DFT results

| crystal | case | theory | remark | shortest distance from N to F [Å] | mean change in the bond vectors far from the dopants [Å] |
|---|---|---|---|---|---|
| free-standing HfO<sub>2</sub> slab (parent phase: tetragonal P42/nmc, orientation: (101), cation layers: 6) | indexed on a 3.6 × 3.6 × 5.2 Å cell, bare, doped with 1 N for O and 1 F for O per 45 Å² cell, dopants in the outermost cation layer | r²SCAN+rVV10 | not checked against measurements; the doped film is only metastable | 4.23 | 0.01 |